DFT results

An O atom (neighbours Zn at 1.87 Å (which has 4 O), Ga at 1.87 Å (3 O), Zn at 1.91 Å (4 O); 2.42 Å from the defect) at an O vacancy (charge 0; the missing O was bonded to 1 Ga and 3 Zn; nearest metals Ga at 1.5 Å, Zn at 1.6 Å, Zn at 2.7 Å, Zn at 2.8 Å and Zn at 3.1 Å) in amorphous Ga-Zn oxide (Ga:Zn = 1:5) was studied in r2SCAN with a full core hole (remark: such values missed their lab check; a learned potential made the glass), where its O K-edge NEXAFS onset shift referenced to the same atom without the defect equals -0.51 eV and its O K-edge XAS centroid shift vs. the same atom in the defect-free structure equals 0.34 eV.
Within r2SCAN with half a core hole, an O atom (of a hydroxyl; neighbours Ga at 1.91 Å (which has 5 O), Zn at 2.07 Å (5 O); H at 0.971 Å; 0.97 Å from the defect) at interstitial H (charge +1; as a hydroxyl; nearest metals Ga at 2.3 Å, Ga at 2.4 Å, Zn at 2.5 Å, Zn at 2.9 Å and Ga at 3.1 Å) in a-InGaZnO (In:Ga:Zn = 1:3:2) (remark: such values missed their lab check; a learned potential made the glass; includes a lasting rearrangement of the glass) is found to have an O K-edge NEXAFS onset shift referenced to the same atom without the defect of 2.08 eV and an O K-edge XAS centroid shift vs. the same atom in the defect-free structure of 1.47 eV.
An O atom (neighbours Ga at 1.81 Å (which has 4 O), Ga at 1.86 Å (3 O), In at 2.14 Å (6 O); 3.06 Å from the defect) at an O vacancy (charge 0; the missing O was bonded to 1 Ga and 2 Zn; nearest metals Ga at 1.4 Å, Zn at 1.8 Å, Ga at 2.9 Å, Zn at 3.1 Å and Ga at 3.8 Å) in a-InGaZnO4 (low density, 5.53 g/cc) was studied in r2SCAN with half a core hole (remark: such values missed their lab check; a learned potential made the glass), where its O K-edge NEXAFS onset shift referenced to the same atom without the defect equals -0.31 eV and its O K-edge XAS centroid shift vs. the same atom in the defect-free structure equals -0.05 eV.
An O atom (of a hydroxyl; neighbours Zn at 1.97 Å (which has 4 O), Zn at 2.01 Å (5 O), Zn at 2.05 Å (4 O); H at 0.980 Å; 0.98 Å from the defect) at interstitial H (charge +1; as a hydroxyl; nearest metals Zn at 2.3 Å, Zn at 2.4 Å, Ga at 2.5 Å, Zn at 2.5 Å and Zn at 2.6 Å) in amorphous Ga-Zn oxide (Ga:Zn = 1:2) was studied in r2SCAN with a full core hole (remark: such values missed their lab check; a learned potential made the glass), where its O K-edge NEXAFS onset shift referenced to the same atom without the defect equals 2.51 eV and its O K-edge XAS centroid shift vs. the same atom in the defect-free structure equals 1.00 eV.
An O atom (neighbours Ga at 1.82 Å (which has 4 O), Zn at 1.90 Å (3 O), Zn at 1.95 Å (4 O); 3.13 Å from the defect) at an O vacancy (charge 0; the missing O was bonded to 3 Zn; nearest metals Zn at 1.6 Å, Zn at 1.7 Å, Zn at 2.1 Å, Zn at 3.0 Å and Zn at 3.0 Å) in a-InGaZnO (In:Ga:Zn = 1:1:4) was studied in r2SCAN with a full core hole (remark: such values missed their lab check; a learned potential made the glass), where its O K-edge NEXAFS onset shift referenced to the same atom without the defect equals -0.33 eV and its O K-edge XAS centroid shift vs. the same atom in the defect-free structure equals 0.20 eV.
Within r2SCAN with a full core hole, a hydroxyl's O at interstitial H (charge +1) in a-GaZnO (Ga:Zn = 1:1) (remark: such values missed their lab check; a learned potential made the glass; some sites include a lasting rearrangement of the glass) is found to have a displacement of the oxygen K-edge absorption threshold energy from the same atom's defect-free value, maximum over 32 sites of 2.58 eV, a 1σ(ΔE_onset) for O K-edge absorption over 32 sites of 0.39 eV, a mean O K-edge threshold shift with respect to the defect-free structure at the same site, 6 sites bonded to 2 Ga of 1.80 eV, a mean shift of the O K-edge absorption onset for the 12 sites coordinated by 1 Ga and 1 Zn, relative to the same atom in the defect-free structure of 1.62 eV, a mean shift of the O K-edge absorption onset for the 9 sites coordinated by 1 Ga and 2 Zn, relative to the same atom in the defect-free structure of 1.66 eV and a mean O K-edge threshold shift with respect to the defect-free structure at the same site, 5 sites bonded to 3 Zn of 1.86 eV.
Within LAK with a full core hole on r2SCAN geometries, an O atom (of a hydroxyl; neighbours In at 2.09 Å (which has 5 O), In at 2.19 Å (6 O); H at 0.985 Å; 0.98 Å from the defect) at interstitial H (charge +1; as a hydroxyl; nearest metals In at 2.5 Å, In at 2.7 Å, In at 2.7 Å, In at 2.9 Å and Ga at 2.9 Å) in a-InGaZnO (In:Ga:Zn = 3:2:1) (remark: such values missed their lab check; a learned potential made the glass) is found to have an O K-edge NEXAFS onset shift referenced to the same atom without the defect of 2.05 eV and an O K-edge XAS centroid shift vs. the same atom in the defect-free structure of 0.66 eV.
An O atom (neighbours Ga at 1.84 Å (which has 4 O), Ga at 1.90 Å (4 O), Ga at 1.93 Å (4 O); 3.87 Å from the defect) at an O vacancy (charge +2; the missing O was bonded to 2 In and 1 Ga; nearest metals Ga at 2.2 Å, In at 2.5 Å, Ga at 2.5 Å, In at 2.9 Å and In at 3.5 Å) in a-InGaO (In:Ga = 1:2) was studied in r2SCAN with a full core hole (remark: such values missed their lab check; a learned potential made the glass), where its O K-edge NEXAFS onset shift referenced to the same atom without the defect equals 0.53 eV and its O K-edge XAS centroid shift vs. the same atom in the defect-free structure equals -0.07 eV.
Within r2SCAN with a full core hole, an O atom (neighbours Zn at 1.94 Å (which has 3 O), Zn at 1.98 Å (4 O), Zn at 1.98 Å (4 O), In at 2.16 Å (5 O); 3.17 Å from the defect) at an O vacancy (charge +2; the missing O was bonded to 1 In and 2 Zn; nearest metals In at 2.2 Å, Zn at 2.7 Å, Zn at 2.8 Å, Zn at 2.8 Å and Zn at 3.0 Å) in a-InGaZnO (In:Ga:Zn = 5:1:6) (remark: such values missed their lab check; a learned potential made the glass; includes a lasting rearrangement of the glass) is found to have an O K-edge NEXAFS onset shift referenced to the same atom without the defect of 0.05 eV and an O K-edge XAS centroid shift vs. the same atom in the defect-free structure of -0.02 eV.
Within r2SCAN with half a core hole, an O atom (neighbours Ga at 1.83 Å (which has 4 O), Ga at 1.84 Å (4 O), Zn at 1.94 Å (4 O); 2.25 Å from the defect) at an O vacancy (charge 0; the missing O was bonded to 2 Ga and 1 Zn; nearest metals Ga at 1.4 Å, Ga at 1.7 Å, Zn at 2.3 Å, Ga at 3.1 Å and Ga at 3.1 Å) in amorphous Ga-Zn oxide (Ga:Zn = 2:1) (remark: such values missed their lab check; a learned potential made the glass) is found to have an O K-edge NEXAFS onset shift referenced to the same atom without the defect of 0.32 eV and an O K-edge XAS centroid shift vs. the same atom in the defect-free structure of 0.12 eV.
An O atom (neighbours In at 2.03 Å (which has 4 O), Zn at 2.07 Å (5 O), In at 2.08 Å (5 O); 2.81 Å from the defect) at an O vacancy (charge 0; the missing O was bonded to 4 In; nearest metals In at 2.0 Å, In at 2.1 Å, In at 2.5 Å, In at 2.7 Å and Ga at 3.4 Å) in amorphous In-Ga-Zn oxide (In:Ga:Zn = 4:1:1) was studied in LAK with a full core hole on r2SCAN geometries (remark: such values missed their lab check; a learned potential made the glass), where its O K-edge NEXAFS onset shift referenced to the same atom without the defect equals -0.54 eV and its O K-edge XAS centroid shift vs. the same atom in the defect-free structure equals -0.04 eV.
Within r2SCAN with half a core hole, an O atom (of a hydroxyl; neighbours Ga at 1.98 Å (which has 5 O), In at 2.32 Å (5 O), In at 2.34 Å (5 O); H at 0.986 Å; 0.99 Å from the defect) at interstitial H (charge +1; as a hydroxyl; nearest metals Ga at 2.4 Å, In at 2.7 Å, In at 2.8 Å, Ga at 2.9 Å and Zn at 3.0 Å) in a-InGaZnO (In:Ga:Zn = 2:1:1) (remark: such values missed their lab check; a learned potential made the glass) is found to have an O K-edge NEXAFS onset shift referenced to the same atom without the defect of 1.71 eV and an O K-edge XAS centroid shift vs. the same atom in the defect-free structure of 1.21 eV.
An O atom (neighbours Ga at 1.82 Å (which has 4 O), Ga at 1.87 Å (5 O), Ga at 2.03 Å (5 O); 2.81 Å from the defect) at an O vacancy (charge 0; the missing O was bonded to 1 In and 2 Ga; nearest metals Ga at 1.8 Å, In at 1.8 Å, Ga at 2.6 Å, Ga at 3.3 Å and Ga at 3.3 Å) in amorphous In-Ga-Zn oxide (In:Ga:Zn = 1:4:1) was studied in LAK with a full core hole on r2SCAN geometries (remark: such values missed their lab check; a learned potential made the glass), where its O K-edge NEXAFS onset shift referenced to the same atom without the defect equals -0.22 eV and its O K-edge XAS centroid shift vs. the same atom in the defect-free structure equals 0.01 eV.
An O atom (neighbours Zn at 2.00 Å (which has 4 O), Zn at 2.08 Å (6 O), In at 2.11 Å (5 O), In at 2.16 Å (5 O); 2.46 Å from the defect) at an O vacancy (charge +2; the missing O was bonded to 2 In and 1 Zn; nearest metals In at 2.3 Å, Zn at 2.6 Å, Zn at 2.8 Å, In at 2.9 Å and Zn at 3.2 Å) in a-InGaZnO (In:Ga:Zn = 2:1:2) was studied in LAK with a full core hole on r2SCAN geometries (remark: such values missed their lab check; a learned potential made the glass), where its O K-edge NEXAFS onset shift referenced to the same atom without the defect equals -0.61 eV and its O K-edge XAS centroid shift vs. the same atom in the defect-free structure equals -0.44 eV.
An O atom (neighbours Ga at 1.97 Å (which has 4 O), Ga at 2.10 Å (5 O), In at 2.12 Å (6 O), In at 2.23 Å (7 O); 1.89 Å from the defect) at an O vacancy (charge +2; the missing O was bonded to 2 In and 1 Ga; nearest metals Ga at 2.0 Å, In at 2.3 Å, In at 2.5 Å, Ga at 2.7 Å and In at 3.0 Å) in a-InGaO (In:Ga = 2:1) was studied in r2SCAN with half a core hole (remark: such values missed their lab check; a learned potential made the glass), where its O K-edge NEXAFS onset shift referenced to the same atom without the defect equals 0.64 eV and its O K-edge XAS centroid shift vs. the same atom in the defect-free structure equals -0.83 eV.